{"formula": "Al-terminated NiAl(100) with subsurface interstitial H", "case": "1.5 H atoms/nm², most stable site 2.15 to 4.3 Å deep", "xc": "RPBE on rescaled rev-vdW-DF2 geometries", "remark": "the same calculation in rev-vdW-DF2 missed its lab check on pure metals; the clean slab may be magnetic", "reaction energy ΔE for 1/2 H₂(g) → absorbed H (ΔE < 0 exothermic) [eV]": 0.88}
{"formula": "Mo(100) with subsurface interstitial C", "case": "1.3 C atoms/nm², most stable site up to 2.15 Å deep", "xc": "RPBE on rescaled rev-vdW-DF2 geometries", "remark": "the same calculation in rev-vdW-DF2 missed its lab check on pure metals", "C absorption energy relative to CH₄(g) − 2 H₂(g) (negative if exothermic) [eV]": 1.87, "ΔE relative to on-surface C [eV]": 1.75}
{"formula": "Cu(100) with subsurface interstitial H", "case": "1.7 H atoms/nm², most stable site 2.15 to 4.3 Å deep", "xc": "r2SCAN+rVV10 on rescaled rev-vdW-DF2 geometries", "reaction energy ΔE for 1/2 H₂(g) → absorbed H (ΔE < 0 exothermic) [eV]": 0.40}
{"formula": "O incorporated interstitially just under the mixed Co–Si termination of CoSi₂(110)", "case": "1.2 O atoms/nm², most stable site 2.15 to 4.3 Å deep", "xc": "r2SCAN+rVV10 on rescaled rev-vdW-DF2 geometries", "remark": "the same calculation in rev-vdW-DF2 missed its lab check on pure metals", "reaction energy for H₂O(g) → O(absorbed) + H₂(g) (negative if exothermic) [eV]": 1.35, "ΔE relative to on-surface O [eV]": 2.66}